[PBEsol] rhombohedral BaBi2Al2O7 (R32), (0001) plane strained biaxially by -1.5% (remark: without LO-TO splitting): ω_max(Γ) = 911 cm^-1
[EAM (force field)] NiCuAg3 (Cm), at 16 GPa (remark: without LO-TO splitting): ω_max(Γ) = 232 cm^-1
[MACE-MPA-0 (machine-learned potential)] tetragonal Sc2RuPd (P4/mmm) (remark: without LO-TO splitting): ω_max(Γ) = 284 cm^-1
[PET-OMat-S+D3(BJ) (machine-learned potential)] In4PAsSb2 (Pmm2) (remark: without LO-TO splitting): ω_max(Γ) = 278 cm^-1